| Compound | Case | Functional | Total spin-up minus spin-down population of the Al atoms [electrons] | Total spin-up minus spin-down population of the Ca atoms [electrons] | Total spin-up minus spin-down population of the Ga atoms [electrons] | Total spin-up minus spin-down population of the N atoms [electrons] |
|---|---|---|---|---|---|---|
| w-AlN | pair made of Ca substituting for Al and Ga substituting for Al, Q = +1, S = 1, ~C1 | r2SCAN on HSE06 geometries | -0.01 | 0.10 | -0.01 | 1.92 |